Simulation summary

formula & space group & theory & remark & mixing energy relative to CaPbS₂ and BaPbS₂ in the R3̄m structure [meV per atom] \\
\hline
Ba₂CaPb₃S₆ & C2/m & DFT (LDA) & doubtful: it includes the strain energy of another functional's geometry & 12.24 \\